Simulation summary

r2SCAN+rVV10 run on monoclinic CsBiCuTe₃ in P2₁/m finished: DOS at the Fermi level (SOC included) = 0.47 per eV per atom
DFT-r2SCAN run on orthorhombic YHf₂N₃ in Immm finished: DOS at the Fermi level (SOC included) = 0.25 per eV per atom, atomisation energy per atom including spin-orbit effects = 6.98 eV per atom
DFT-r2SCAN run on YPt6Ge in P4/mmm finished: DOS at the Fermi level (SOC included) = 0.48 per eV per atom
r2SCAN+rVV10 run on monoclinic Y₆GeSb₃Se₂ in C2/m finished: DOS at the Fermi level (SOC included) = 0.19 per eV per atom
DFT-r2SCAN run on orthorhombic Mg₂GaSn₂ in Cmc2₁ finished: DOS at the Fermi level (SOC included) = 0.33 per eV per atom
DFT-r2SCAN run on hexagonal ScHfNi₄Ga₂ in P6̄m2 finished: DOS at the Fermi level (SOC included) = 0.65 per eV per atom
DFT-r2SCAN run on tetragonal VWFe in P4/nmm finished: DOS at the Fermi level (SOC included) = 0.45 per eV per atom, atomisation energy per atom including spin-orbit effects = 5.66 eV per atom
DFT-r2SCAN run on orthorhombic IrGe₄ in Ccce finished: DOS at the Fermi level (SOC included) = 0.22 per eV per atom
DFT-r2SCAN run on tetragonal PtAg₃Au₁₂ in P4/mmm finished: DOS at the Fermi level (SOC included) = 0.28 per eV per atom
DFT-r2SCAN run on CrRh6Ir in P4/mmm finished: DOS at the Fermi level (SOC included) = 0.97 per eV per atom, atomisation energy per atom including spin-orbit effects = 5.25 eV per atom
DFT-r2SCAN run on tetragonal Y₂Ir₅GeB₂ in P4/mbm finished: DOS at the Fermi level (SOC included) = 0.23 per eV per atom
DFT-r2SCAN run on SrScPt2Cu in I-4m2 finished: DOS at the Fermi level (SOC included) = 0.45 per eV per atom
DFT-r2SCAN run on tetragonal BaCu₄Sn₂ in I4/mcm finished: DOS at the Fermi level (SOC included) = 0.33 per eV per atom
DFT-r2SCAN run on U6Fe16Si7 in Fm-3m finished: DOS at the Fermi level (SOC included) = 1.00 per eV per atom
DFT-r2SCAN run on tetragonal MgW₄Ir₅ in P4/mmm finished: DOS at the Fermi level (SOC included) = 0.46 per eV per atom, atomisation energy per atom including spin-orbit effects = 6.71 eV per atom
DFT-r2SCAN run on tetragonal Rb₂BaBi₂O₇ in I4/mmm finished: DOS at the Fermi level (SOC included) = 0.19 per eV per atom
DFT-r2SCAN run on tetragonal WCrAsO in P4/nmm finished: DOS at the Fermi level (SOC included) = 0.27 per eV per atom
DFT-r2SCAN run on trigonal Co₂RuIr₂ in P3̄m1 finished: DOS at the Fermi level (SOC included) = 0.81 per eV per atom, atomisation energy per atom including spin-orbit effects = 5.60 eV per atom
r2SCAN+rVV10 run on rhombohedral La₄Ir₂Br in R3̄m finished: DOS at the Fermi level (SOC included) = 0.62 per eV per atom
DFT-r2SCAN run on rhombohedral CoMnTe₆ in R3̄ finished: DOS at the Fermi level (SOC included) = 0.42 per eV per atom
DFT-r2SCAN run on ZrNiIr2 in P4/mmm finished: DOS at the Fermi level (SOC included) = 0.68 per eV per atom, atomisation energy per atom including spin-orbit effects = 6.39 eV per atom
DFT-r2SCAN run on β-magnesium silver antimonide finished: DOS at the Fermi level (SOC included) = 0.10 per eV per atom
DFT-r2SCAN run on monoclinic ScCu₂Au₈ in C2/m finished: DOS at the Fermi level (SOC included) = 0.29 per eV per atom
DFT-r2SCAN run on tetragonal Ba₂Ag₄Zn₃Sn in P4̄m2 finished: DOS at the Fermi level (SOC included) = 0.44 per eV per atom
r2SCAN+rVV10 run on monoclinic Tl₂Cr₂GeTe₆ in C2/m finished: DOS at the Fermi level (SOC included) = 0.31 per eV per atom
DFT-r2SCAN run on Y2RhIr3Si4 in P-4m2 finished: DOS at the Fermi level (SOC included) = 0.48 per eV per atom, atomisation energy per atom including spin-orbit effects = 6.26 eV per atom
DFT-r2SCAN run on Ca3Au4In2Ga2 in P-3m1 finished: DOS at the Fermi level (SOC included) = 0.47 per eV per atom
r2SCAN+rVV10 run on monoclinic RbReCl₆ in C2/c finished: DOS at the Fermi level (SOC included) = 0.47 per eV per atom
DFT-r2SCAN run on trigonal Y₂Ir₁₂P₇ in P3̄ finished: DOS at the Fermi level (SOC included) = 0.46 per eV per atom, atomisation energy per atom including spin-orbit effects = 5.88 eV per atom
DFT-r2SCAN run on La2Pt3Cu in Fmmm finished: DOS at the Fermi level (SOC included) = 0.61 per eV per atom, atomisation energy per atom including spin-orbit effects = 5.44 eV per atom
DFT-r2SCAN run on orthorhombic CrRhIr₂ in Amm2 finished: DOS at the Fermi level (SOC included) = 0.86 per eV per atom, atomisation energy per atom including spin-orbit effects = 5.57 eV per atom
DFT-r2SCAN run on tetragonal Mg₂Ir₄AlSi₃ in P4̄m2 finished: DOS at the Fermi level (SOC included) = 0.28 per eV per atom, atomisation energy per atom including spin-orbit effects = 5.38 eV per atom